crystal, case, method, remark, Bader charge of the reacting Ta atom at the transition state [e], Bader charge of the reacting H atom at the transition state [e]
"NH2/NH-terminated β-Si3N4(0001) (6.0 and 6.0 nm⁻², respectively)", "reaction N-Ta(NtBu)(NEt2)2* + N2H4 → N-Ta(NtBu)(NEt2)(NHNH2)* + HNEt2 (co-reactant's ligand exchange; following N-H* + Ta(NtBu)(NEt2)3 → N-Ta(NtBu)(NEt2)2* + HNEt2; the grafted Ta is bonded to one NH of the surface), 1.50 nm² surface cell", r2SCAN+rVV10, charges from the smooth valence density, 2.51, 0.50